Compound	Space group	Case	Theory	Remark	Result
sapphire (Al2O3)	-	Ca dopant on an Al site paired with H in an interstitial position, charge +1, C1 symmetry, local vibrational mode: the 3rd highest of 3, a bend or wag of H across its bond to O	HSE06 at r²SCAN's lattice	-	mode frequency (harmonic) 1024 cm⁻¹
reaction Ru(dmpd)2* → Ru(dmpd)* + dmpd* on Ru(10-11)	-	dmpd: 2,4-dimethylpentadienyl	r²SCAN+rVV10//rev-vdW-DF2	this method puts whole depositions too far uphill	ΔE of reaction with adsorbates at infinite separation -4.84 eV
Ce-doped polar orthorhombic HfO2 (Pca2₁) with Ce on 3.12% of cation sites	-	unstressed, one Hf31CeO64 SQS, uniform polarization inversion, SA-type oxygen displacement across the cation planes, Pbcm structure on the path	r²SCAN+rVV10	this method missed its lab check; real films switch at far lower fields	intrinsic coercive field from max. dE/dP along the path, forward switching 17.1 MV/cm; ideal coercive field from the steepest point of the switching energy profile, backward 17.0 MV/cm
Si	-	P in an interstitial position	HSE	a lower state may be missing; a charge may not be stable; this method missed its lab check	(+1/0) CTL above the VBM 0.58 eV; (+1/0) CTL below the CBM 0.56 eV; (0/−1) CTL above the VBM 0.73 eV; (0/−1) CTL below the CBM 0.41 eV
bare Ag(111) surface	-	ordered monolayer of the thiol C11H24S (R-SH → RS* + ½ H2, R = undecyl), packing density 5.56 molecules/nm², 2 per supercell	rev-vdW-DF2	this kind of calculation missed its lab check; without the metal adatoms that real thiolates bind; such changes were mostly too negative	WF shift vs. uncoated substrate -0.94 eV
bare Co(0001)	-	surface Co atom (bonded to 9 Co, and to C of the adsorbate; 0.1 Å above the adsorbate-free surface's top heavy atom) beside reacted MgCp2 (split into C5H5Mg (on Co) and C5H5 (on Co)), coverage 1.19 per nm²	r²SCAN ΔSCF on r²SCAN+rVV10 geometries	its lab check passed, but had no case like this; other products may be lower; about the mean of a spin-split line	Co 2p3/2 binding energy shift relative to the substrate peak -0.04 eV; initial-state contribution to the Co 2p3/2 core-level shift relative to the substrate peak -0.05 eV; final-state term of ΔE_B(Co 2p3/2) relative to the substrate peak 0.01 eV
bare W(110)	-	tetrakis(dimethylamido)hafnium adsorbed on a full inhibitor layer of trimethoxy(phenyl)silane (bound by SiPh(OMe)3 → SiC9H13O3* + ½ H2; 1.3 per nm²), less one molecule per cell,, 1.48 nm² cell, gas at 10 Pa	transition-state theory on rev-vdW-DF2//r²SCAN+rVV10	not checked against measurements; with estimated vibrations	log10 of the equilibrium fractional coverage of the molecular (non-dissociated) precursor state at 250 °C, ignoring its reactions 0.0
C	Fd-3m	Si in an interstitial position, q = -1, 1 unpaired spin, defect density 1e20 cm⁻³, without phonon-carrier scattering	PBEsol (partly with r²SCAN force constants) + T-matrix and Boltzmann transport	the same calculation in r2SCAN missed its lab check on dopants that give free carriers; leaves out scattering by the defect's spin or reorientation; from a small supercell, whose images affect the defect strongly	relative reduction in κ_ph (300 K) 78 %; added lattice thermal resistivity Δ(1/κ_L) at 300 K 1.6 m K/kW